{"compound": "TiZrN2", "space_group": "C2/m", "system": "+1.6% uniaxial strain along [010], other dimensions held", "method": "PBEsol", "density of states within about 0.4 eV of the Fermi level [states/eV per atom]": 0.391, "energy relative to the unstrained cell [meV/atom]": 3.818, "uniaxial stress, positive in tension [GPa]": 7.304}
{"compound": "HfVNi4", "space_group": "Pmmn", "system": "on the lattice of VMoNi4", "method": "r2SCAN", "density of states within about 0.4 eV of the Fermi level [states/eV per atom]": 0.788}
{"compound": "Ru-Co-Al compound Ru2Co2Al7", "space_group": "C2/m, no. 12", "method": "LDA+SOC", "density of states within about 0.4 eV of the Fermi level [states/eV per atom]": 0.560}
{"compound": "Ti-Nb-Fe-Co compound Ti6Nb3FeCo2", "space_group": "Cmmm, no. 65", "method": "PBEsol", "density of states within about 0.4 eV of the Fermi level [states/eV per atom]": 0.966, "spin polarisation near the Fermi level [%]": 1.24, "largest spin moment on one atom [μB]": 0.527}
{"compound": "Pd3Ni3Ag2AuIn6", "space_group": "R3", "method": "TM", "density of states within about 0.4 eV of the Fermi level [states/eV per atom]": 0.502}
{"compound": "PtSi (platinum silicide)", "space_group": "Pnma, no. 62", "system": "on the lattice of PuSi", "method": "LDA", "density of states within about 0.4 eV of the Fermi level [states/eV per atom]": 0.452}
{"compound": "Lu-Au compound LuAu2", "space_group": "P6/mmm, no. 191", "method": "BEEF-vdW", "density of states within about 0.4 eV of the Fermi level [states/eV per atom]": 0.574}
{"compound": "Hf-Nb-Ru-Ir compound Hf3Nb3Ru4Ir2", "space_group": "P4/mmm, no. 123", "method": "r2SCAN", "density of states within about 0.4 eV of the Fermi level [states/eV per atom]": 0.918}
{"compound": "Ti4Mn2Rh4Au2Al3Ga", "space_group": "Fmm2", "method": "PBEsol", "density of states within about 0.4 eV of the Fermi level [states/eV per atom]": 0.456}
{"compound": "MnAl", "space_group": "Imma", "system": "spins ferromagnetic", "method": "optB86b-vdW", "density of states within about 0.4 eV of the Fermi level [states/eV per atom]": 0.905, "spin polarisation near the Fermi level [%]": -39.22, "largest spin moment on one atom [μB]": 1.798, "lab value": "MnAl (τ, P4/mmm): ordered moment = 1.94 μB (for Mn)"}
{"compound": "KBaMo6Se6", "space_group": "P-6", "method": "r2SCAN+SOC", "density of states within about 0.4 eV of the Fermi level [states/eV per atom]": 0.273}
{"compound": "Zr-In-Al-Ga compound Zr8In4Al3Ga", "space_group": "I4/mmm, no. 139", "method": "vdW-DF2", "density of states within about 0.4 eV of the Fermi level [states/eV per atom]": 0.641}
{"compound": "Mn-Pd compound Mn3Pd7", "space_group": "C2/m, no. 12", "system": "no spin", "method": "BEEF-vdW", "density of states within about 0.4 eV of the Fermi level [states/eV per atom]": 1.689}
{"compound": "C6GeSi5Sn2", "space_group": "R3m, no. 160", "method": "GFN1-xTB (tight binding)", "density of states within about 0.4 eV of the Fermi level [states/eV per atom]": 0.073}
{"compound": "CoPt3Al12", "space_group": "P4/mmm", "system": "-1.5% biaxial strain in the (001) plane", "method": "MS1", "density of states within about 0.4 eV of the Fermi level [states/eV per atom]": 0.395, "mean in-plane stress, positive in tension [GPa]": -4.404}
{"compound": "HfZrAg", "space_group": "Immm", "method": "PBEsol", "density of states within about 0.4 eV of the Fermi level [states/eV per atom]": 0.662, "energy relative to the P4/mmm order [meV/atom]": 3.237}